Formula  Case  Theory  Remark  Energy change on moving the solute from a substitutional site in bulk TiSi2 to the most stable segregation site [eV]
C54 TiSi2 with Mg substituted on Si sites at the (131) twin boundary  areal solute density 1/0.73 nm⁻², indices referred to a cell with a < b < c  r²SCAN  not checked against measurements  -0.70